Calculated properties

At the ωB97M-V//PBE0-D3(BJ) level, the gas-phase reaction Ti(OSiMe3)4 → Ti(OSiMe3)3 + OSiMe3 (remark: not checked against measurements) shows a bond dissociation enthalpy (BDE) at 298 K of 475.8 kJ/mol, a Gibbs free energy of reaction at 298 K and 1 bar of 403 kJ/mol, a Gibbs free energy of reaction at 500 K and 1 bar of 352 kJ/mol and a Gibbs free energy of reaction at 700 K and 1 bar of 300 kJ/mol.